| Crystal | Space group | Case | Theory | Result |
|---|---|---|---|---|
| C11b Cr2Al | I4/mmm | +2% uniaxial strain along [100] | HSE06 | density of states within about 0.2 eV of the Fermi level 0.487 states/eV per atom; mean Fermi velocity 4.700 10⁵ m/s |
| trigonal IrNi2Ru7 | P3m1, trigonal | - | LDA | density of states within about 0.2 eV of the Fermi level 0.965 states/eV per atom |
| cubic Mg2OSc6 | Fm-3m, cubic | at p = 1.5 GPa | MS-B86bl | density of states within about 0.2 eV of the Fermi level 0.977 states/eV per atom |
| rhombohedral As3NaZn4 | R-3m, rhombohedral | -0.8% uniaxial deformation along [11-20] | PBEsol | density of states within about 0.2 eV of the Fermi level 0.062 states/eV per atom; energy relative to the unstrained cell 0.395 meV/atom; uniaxial stress, positive in tension -0.678 GPa |
| monoclinic NiSi4Ti2Zr | Pm, monoclinic | (001) plane strained biaxially by -3.6% | PBEsol | density of states within about 0.2 eV of the Fermi level 0.571 states/eV per atom; energy relative to the unstrained cell 22.37 meV/atom; mean in-plane stress, positive in tension -5.570 GPa |
| orthorhombic DyGa3InTi2 | Fmm2, orthorhombic | [001]–[010] shear strain: +5.4% | PBEsol | density of states within about 0.2 eV of the Fermi level 1.773 states/eV per atom; spin polarisation near the Fermi level -54.00 %; largest spin moment on one atom 4.712 μB; shear stress 2.144 GPa |
| TaW3Cu2 | Cmmm | -1.5% uniaxial strain along [010] | r2SCAN | density of states within about 0.2 eV of the Fermi level 0.647 states/eV per atom; energy relative to the unstrained cell 2.619 meV/atom; uniaxial stress, positive in tension -3.693 GPa |
| trigonal Ag3Ba2NiSi2 | P3m1, trigonal | - | HSE06 | density of states within about 0.2 eV of the Fermi level 0.318 states/eV per atom |
| cubic Cu3Ta | Fm-3m, cubic | - | HISS | density of states within about 0.2 eV of the Fermi level 0.240 states/eV per atom; mean Fermi velocity 6.163 10⁵ m/s |
| rhombohedral MnO2Pt | R-3m, rhombohedral | - | r2SCAN | density of states within about 0.2 eV of the Fermi level 0.449 states/eV per atom; spin polarisation near the Fermi level 72.96 %; largest spin moment on one atom 3.814 μB |
| tetragonal Al5CoCu4 | P4/mmm, tetragonal | - | PBEsol | density of states within about 0.2 eV of the Fermi level 0.331 states/eV per atom; spin polarisation near the Fermi level -9.99 %; largest spin moment on one atom 0.409 μB |
| gamma''-NbNi3 | I4/mmm | -0.75% biaxial strain in the (001) plane | PBEsol | density of states within about 0.2 eV of the Fermi level 0.409 states/eV per atom; mean Fermi velocity 4.078 10⁵ m/s; energy relative to the unstrained cell 1.646 meV/atom; mean in-plane stress, positive in tension -2.683 GPa |